a learned potential, on a structure that the potential relaxed and DFT didn't gives monoclinic Rb3YCl6 (space group C2/m, No. 12) a volume after relaxation with a machine-learning interatomic potential instead of DFT of 36.28 Å³/atom, a MLIP formation energy (MLIP-relaxed structure, no DFT relaxation) of -2.398 eV per atom and a MLP-predicted formation energy with respect to competing phases for a structure relaxed by the MLP only, without DFT of 89 meV per atom. PBE predicts that rhombohedral Li14Al2Si3 (space group R-3m, No. 166) has a ρ of 1.35 g/cm3, an energy above the convex hull of competing phases of 10 meV per atom, an E_coh per atom of 2.49 eV per atom and a Fermi-level density of states of 0.20 per eV per atom. PBE gives hexagonal Fe3Sb (space group P63/mmc, No. 194) a magnetization M of 1.87 Bohr magnetons per atom. When BaVS3 (hexagonal, P63/mmc) is measured, the density is 4.28 g/cm³ (X-ray diffraction). r2SCAN predicts that monoclinic BaVS3 (space group P21/c, No. 14) has a ρ of 3.94 g/cm3, an E_coh per atom of 4.65 eV per atom and a Fermi-level density of states of 0.41 per eV per atom.